Computed values

* alpha-cristobalite SiO2 (101) surface carrying 4.9 × 10¹⁴ single silanols/cm², band of the antisymmetric C-H stretch of CH3 bonded to N (the higher in wavenumber of 2 such; 5 modes per cell) at the reacting site after the step O-SiMe3* + Sn(NMe2)4 → O-Sn(NMe2)3* + SiMe3(NMe2) (earlier: SiMe3(NMe2) binds at O-H and loses NMe2 as HNMe2), 1.6 nm² surface cell: rev-vdW-DF2 (remark: the product may have lower forms) average bond length for the stretching mode 1.101 angstrom